* Al3BN4, 2D sheet: PET-OMat-S (machine-learned potential) (remark: doubtful: the cell and its end members may not have kept one structure) energy of mixing from BN and AlN as such sheets 179.2 meV/atom